DFT results

r2SCAN+rVV10 gives a sheet of HfSSe (space group P3m1) (4 layers) (remark: doubtful) a valence band maximum below the vacuum level of 5.94 eV.
PBE+D3(BJ) predicts that rhombohedral GePbCSn(112̄0) surface (space group R3m) (4.1 Å thin film) has a valence band maximum below the vacuum level of 4.66 eV.